We ran HISS on monoclinic V₂WS₅Te in Cm and found that its largest spin moment on one atom is 1.455 μB.
We ran hybrid DFT (HSE06) on orthorhombic ordered Ba₀.₂₅Sr₀.₂₅Ca₀.₅S in Cmmm (remark: doubtful) and found that its electron effective mass is 0.42 electron masses.